DFT results

According to PBEsol on r²SCAN+rVV10 geometries, a free-standing (110) film of 8 cation layers cut from monoclinic (P21/c) Hf0.5Zr0.5O2 (Hf and Zr in alternate planes, 1×2 cell, bare) (remark: not checked against measurements) has a surface energy (mean of both faces) of 1.4 J m⁻², a ΔE<sub>tot</sub> w.r.t. the bulk P21/c phase of 431.8 meV per cation, a ΔE<sub>bulk</sub> of the parent phase relative to the m-phase (P21/c) of 0.1 meV per cation and a magnitude of the vacuum potential step across the slab of 0.04 eV. According to r²SCAN+rVV10, a t-ZrO<sub>2</sub> (100) slab in vacuum (P42/nmc, 8 cation layers) (top and bottom surfaces each with 3 additional O bonded as peroxide per 37 Å² in-plane cell, indices in the 3.6 × 3.6 × 5.2 Å basis) (remark: not checked against measurements; it may have no barrier to the lower form; only metastable) has a surface energy (mean of both faces, relative to the crystal and free O2 at 0 K) of 2.3 J m⁻², an energy measured from the monoclinic (P21/c) bulk and a reservoir of free O<sub>2</sub> at 0 K of 739.5 meV per cation, an energy relative to the most stable structure found for this film of 35 meV per cation and a magnitude of the vacuum potential step across the slab of 0.00 eV. According to PBEsol on r²SCAN+rVV10 geometries, an unsupported 4-cation-layer (111) slab cleaved from ferroelectric o-HfO<sub>2</sub> (Pca21) (polar c axis, OH⁻ groups added to the positive face and H⁺ ions to the negative face, 1 of each per 45 Å² surface cell) (remark: not checked against measurements) has a surface energy (mean of both faces, relative to the crystal and free H2O at 0 K) of 1.0 J m⁻², an energy measured from the monoclinic (P21/c) bulk and a reservoir of free H<sub>2</sub>O at 0 K of 409.9 meV per cation, a ΔE<sub>bulk</sub> of the parent phase relative to the m-phase (P21/c) of 60.0 meV per cation and an E(products) − E(reactants) per pair of charges put on the faces when the bare slab takes up H<sub>2</sub>O of -2.172 eV. At the HSE06 on r²SCAN+rVV10 geometries level, the 8-cation-layer unsupported (112) slab of anatase TiO<sub>2</sub> (space group I41/amd) (clean surface) (remark: not checked against measurements) shows a surface energy (mean of both faces) of 0.9 J m⁻² and a magnitude of the vacuum potential step across the slab of 0.03 eV. At the PBEsol on r²SCAN+rVV10 geometries level, an isolated slab of 6 cation layers cleaved from bulk α-Al<sub>2</sub>O<sub>3</sub> (corundum, R-3c) along the (11-20) plane (indexed with a = 4.8 Å, b = 4.8 Å, c = 13.0 Å, coverage of 4 H<sub>2</sub>O per 36 Å² on each surface) (remark: the same calculation in r2SCAN+rVV10 missed its lab check) shows a surface energy (mean of both faces, relative to the crystal and free H2O at 0 K) of -0.6 J m⁻² and an integral adsorption energy per H<sub>2</sub>O, starting from the uncovered film (negative for exothermic uptake) of -1.509 eV. According to r²SCAN+rVV10//rev-vdW-DF2, Rh<sub>2</sub>Si(101) surface (Pnma) (outer planes as cut: Si/Si/Rh/Rh at depths of 0.0/1.0/1.3/1.5 Å, axes: 5.5 × 3.9 × 7.4 Å) (remark: not checked against measurements) has a surface energy (at mid-range chemical potentials) of 2.6 J m⁻². At the rev-vdW-DF2 level, MoSi<sub>2</sub>(112) surface (I4/mmm) (outer planes as cut: Si/Si/Mo/Si at depths of 0.0/0.7/1.3/2.0 Å, axes: 3.2 × 3.2 × 7.9 Å) (remark: not checked against measurements) shows a surface energy (at mid-range chemical potentials) of 2.2 J m⁻², a surface energy (Si-poor limit) of 2.5 J m⁻² and a surface energy (Si-rich limit) of 2.0 J m⁻². According to optB88-vdW//rev-vdW-DF2, Ti<sub>5</sub>Si<sub>3</sub>(10-10) surface (P6<sub>3</sub>/mcm) (outer planes as cut: Ti2/Ti2/Ti2Si2/Ti2 at depths of 0.0/0.5/2.2/3.8 Å) (remark: not checked against measurements) has a surface energy (at mid-range chemical potentials) of 3.1 J m⁻².